First-principles data

When the point defect Rh<sub>Bi</sub> in BiSbTe<sub>3</sub> [P2/m] (alloy with an ordered atomic arrangement) is calculated with r2SCAN+rVV10, the Bader charge of the Rh atom (defect charge 0) is -0.01 e.
When the point defect Rh<sub>Zr</sub> in zircon (O<sub>4</sub>SiZr) is calculated with r2SCAN (remark: this charge state isn't settled), the Bader charge of the Rh atom (defect charge -2) is 1.31 e.